Calculated properties

monoclinic Bi2AsS2 (C2/m) / r2SCAN+rVV10 / energy cost of the most favourable interchange of two atoms of different species: 0.54 eV